At the HSE06 (partly with r²SCAN force constants) + T-matrix and Boltzmann transport level, a Sb atom occupying a Sn lattice site in rutile tin dioxide (P4₂/mnm) (charge state +1, free-carrier scattering neglected, defect concentration 1 × 10²⁰ cm⁻³, directionally averaged) (remark: the same calculation in r2SCAN missed its lab check on dopants that give free carriers; the defect's scattering is probably a little low) shows a relative reduction in κph (300 K) of 4.2 % and an additional thermal resistivity at room temperature of 0.92 m K/kW.
According to B2GP-PLYP-D3(BJ)//ωB97X-D3(BJ), electron-attachment-induced GeH₃ loss from gas-phase GeH(GeH₃) giving GeH⁻ (remark: not checked against measurements) has a thermodynamic energy threshold E_thr at 0 K of 1.29 eV.
According to B2GP-PLYP-D3(BJ)//ωB97X-D3(BJ), gaseous Ta(NEtMe) (name: (ethylmethylamido)tantalum) (remark: the singlet is spin-contaminated, so the true gap is probably about twice this; spin-contaminated) has a ΔE(triplet → singlet) excluding zero-point energy of 0.33 eV.
At the r²SCAN+rVV10//rev-vdW-DF2 level, the H-transfer step from adsorbed C₂H₅ to the Ru(101̄5) surface, C₂H₅* → C₂H₄* + H* (remark: not checked against measurements) shows a reaction energy E_rxn, non-interacting separate adsorbates of -0.58 eV.
According to ωB97X-D3(BJ), gaseous Re(O)H⁺ (doublet, cation of: hydridooxorhenium) (remark: a ground state's spin is unsure) has a Re–O interatomic distance of 1.604 angstrom, a Re–H interatomic distance of 1.628 angstrom and a ∠H–Re–O of 97 °.
According to PBE0-D3(BJ)//ωB97X-D3(BJ), electron-impact cracking of IrH(PF₃)₂ gas to IrH(PF₃)⁺ + PF₃ + 2e⁻ (remark: not checked against measurements) has a thermodynamic energy threshold E_thr at 0 K of 10.00 eV.
At the ωB97M-V/SMD//B3LYP-D4 with no outer waters and a literature proton hydration energy level, the aqueous half-reaction [Ir(OH)4(H2O)2] + e⁻ ⇌ [Ir(OH)4(H2O)2]⁻ (remark: this method missed its lab check; the method's mean absolute error on like measurements is 0.49 V) shows a standard redox potential (vs. SHE) of 0.18 V.
According to rev-vdW-DF2, the reaction TiI4* + SiH3* → TiI3* + SiH3I* on Si-terminated C49-TiSi2(021) (axes a < c < b) (remark: this method puts whole depositions too far uphill; the surface itself rearranges) has a reaction energy E_rxn, non-interacting separate adsorbates of 0.93 eV.
At the r2SCAN meta-GGA level, an O atom (bonded to 1 Ga and 3 Zn; 3.42 Å from the defect) at an O vacancy holding one H (charge +1; as H on metal; the missing O was bonded to 2 Ga and 1 Zn; nearest metals Ga at 1.7 Å, Zn at 1.8 Å, Ga at 3.0 Å, Zn at 3.5 Å and Zn at 3.5 Å) in amorphous Ga-Zn-O with Ga:Zn = 1:5 (remark: such values missed their lab check; a learned potential made the glass; includes a lasting rearrangement of the glass) shows a ¹⁷O QCC (C_Q) of 2.77 MHz and a quadrupolar asymmetry of 0.75.
According to CCSD(T)//ωB97X-D3(BJ), the dissociative attachment of a free electron to MnO₂F (gas phase, products MnOF⁻ and O) (remark: not checked against measurements; some of this molecule's thresholds have a large triples correction; a ground state's spin is unsure; spin-contaminated) has a thermodynamic energy threshold E_thr at 0 K of 1.75 eV.
According to harmonic transition-state theory on optB88-vdW//rev-vdW-DF2, the SiH₂OH* → SiHOH* + H* step on ruthenium/silicon-terminated CsCl-type RuSi(110) (remark: the same calculation in rev-vdW-DF2 missed its lab check on barriers) has a lg(k_fwd/s⁻¹) at 200 °C of 8.5, a lg(k_fwd/s⁻¹) at 300 °C of 9.4, a lg(k_fwd/s⁻¹) at 400 °C of 10.1 and a lg(k_rev/s⁻¹) at 300 °C, site-normalised, unit coverages of 11.2.
According to LC-ωPBE-D3(BJ)/SMD//B3LYP-D4 with no outer waters and a literature proton hydration energy, the aqueous equilibrium [Zn(C4H5O6)(H2O)4]⁺ + H2O ⇌ [Zn(C4H4O6)(H2O)5] + H⁺ (ligand, in any protonation state: L-tartrate) (remark: the same calculation in ωB97M-V/SMD missed its lab check; the method's mean absolute error on like measurements is 4.1 log units) has a pKa value at 25 °C of 4.4.
At the r²SCAN with semicore states level, an O atom (bonded to 2 In and 2 Zn at 2.07 to 2.10 Å) in amorphous In-Ga-Zn oxide (In:Ga:Zn = 2:1:2) (defect-free, quenched sample 2) (remark: such values missed their lab check; a learned potential made the glass) shows a ¹⁷O QCC (C_Q) of -1.91 MHz.
At the RPBE//rev-vdW-DF2 level, the elementary step *SiI₃N(C(CH₃)(NCH(CH₃)₂))(CH(CH₃)₂) → *SiI₃ + *iPr-amd on the Si termination of NiSi₂(111) (iPr-amd: N,N'-diisopropylacetamidinate) shows an Ea,app (from the gas-phase reactant) of 2.72 eV.
According to LAK on r²SCAN geometries, an In atom (neighbours O at 2.06, 2.07, 2.11 and 2.30 Å; H at 1.79 Å; nearest metal Ga at 3.04 Å; 1.79 Å from the defect) at an O vacancy holding two H (charge +2; as one H on metal and a hydroxyl; the missing O was bonded to 2 In and 2 Zn; nearest metals In at 2.0 Å, In at 2.2 Å, Zn at 2.2 Å, Zn at 2.3 Å and Ga at 3.4 Å) in amorphous InGaZnO4 of low density (5.24 g/cm³) (remark: such values missed their lab check, which had only other elements; a learned potential made the glass) has a ¹¹⁵In C_Q of -148 MHz and a quadrupolar asymmetry of 0.50.
At the r²SCAN on HSE06 geometries level, a C interstitial defect in β-silicon nitride (charge +1, spin 1/2, about C1 symmetry, nucleus: C with 2 N at 1.36 to 1.50 Å and 1 Si at 1.82 Å, part of the defect and with the most spin) shows a Voronoi atomic spin population ρ of 0.675 electrons.
At the rev-vdW-DF2 level, an atomic fluorine overlayer on the silicon-terminated (210) face of TiSi (unit cell with b < c < a) (surface cell area 0.97 nm²) (remark: lies above a mixture of thinner and denser layers in rev-vdW-DF2) shows an electron work function at a surface coverage of 6.2 nm⁻² of 5.95 eV, an average net Bader charge on each adsorbate at 6.2 nm^-2 of -0.73 e, an electron work function at a surface coverage of 8.2 nm⁻² of 5.68 eV, an average net Bader charge on each adsorbate at 8.2 nm^-2 of -0.78 e, an electron work function at a surface coverage of 10.3 nm⁻² of 5.39 eV and an average net Bader charge on each adsorbate at 10.3 nm^-2 of -0.81 e.
At the r²SCAN+rVV10 level, a loss peak (mostly the symmetric C-H stretch of CH3 bonded to N) in the infrared difference spectrum (after less before, reacting groups only, field normal to the surface, 20 cm-1 line width) of the step O-Hf(C5H5)(NMe2)2* → O-HfH(C5H5)(NMe2)* + MeN=CH2 (earlier: HfCp(NMe2)3 binds at O-H and loses NMe2 as HNMe2) on low-cristobalite SiO₂(101) (single-silanol coverage: 4.9 nm⁻²) (cell area 1.6 nm²) (remark: such values missed their lab check in r2SCAN+rVV10; the product may have lower forms) shows a harmonic vibrational wavenumber ν̃ of 2946 1/cm.
At the r2SCAN meta-GGA level, an O vacancy capturing one H in amorphous In-Ga-O (In:Ga = 3:1) (H bound to Ga/In at 1.61/2.06 Å, q = +1, no O closer to H than the one at 2.55 Å) (remark: a learned potential made the glass; this method's wavenumbers just missed their lab check) shows a frequency of the highest harmonic H mode of 1761 1/cm and a net Bader charge of H of -0.47 e.
At the r2SCAN meta-GGA level, an O atom (bonded to 4 In at 2.10 to 2.42 Å) in In₂O₃ in the amorphous phase (pristine, quenched model 4) (remark: such values missed their lab check; a learned potential made the glass) shows a ¹⁷O QCC (C_Q) of 3.89 MHz and a quadrupolar asymmetry of 0.19.
According to r²SCAN+rVV10, a short-circuited SrRuO₃(001)/wurtzite AlN(0001)/SrRuO₃(001) capacitor with RuO₂-terminated electrodes (8 cation planes thick, cubic perovskite SrRuO3 strained to fit the film, single domain, planes counted from the interface that the polarization points away from) (remark: not checked against measurements; an electrode reconstructed; an interface reacted) has a g(EF) for cation layer 7 of 0.0012 per eV per cation and a g(EF) for cation layer 8 of 0.0033 per eV per cation.
At the r²SCAN on r²SCAN+rVV10 geometries level, an unsupported 6-cation-layer (001) slab cleaved from ferroelectric o-HfO₂ (Pca21) (polar direction [001], 1×2 periodicity, 2 each of OH⁻/H⁺ adsorbed on the positive/negative surface, 2 Hf-site Dy and 1 V_O, all per 52 Å² cell, dopants in the film's center) (remark: not checked against measurements; the doped film is only metastable; sensitive to the arrangement of H; its sign can depend on which middle layer the dopants took) shows a doping-induced change in the vacuum level difference (positive polar surface minus negative polar surface) of -1.47 eV.
At the HSE06 hybrid DFT level, a H–N defect pair (Hᵢ–N_O) in rutile germanium dioxide (P4₂/mnm) (charge +1, spin 1/2, about Cs symmetry, nucleus: Ge with 5 O at 1.87 to 1.89 Å and 1 N at 1.95 Å, 1.95 Å from the atom with the most spin) (remark: the isotropic part lacks core polarization) shows an isotropic hyperfine coupling A_iso of the ⁷³Ge nucleus of 13.7 MHz and a ⁷³Ge dipolar hyperfine constant T (A∥ = a_iso + 2T) of 0.42 MHz.
At the PW6B95-D3(BJ)//ωB97X-D3(BJ) level, an intermediate species in the vapor-phase ligand exchange of NbBr₅ with Al(C₂H₅)₃ producing Nb(C₂H₅)Br₄ and Al(C₂H₅)₂Br (on the singlet surface, new bonds made with the old ones still present) (remark: not checked against measurements) shows an enthalpy relative to the separated reactants at 298 K of -90.4 kJ mol⁻¹.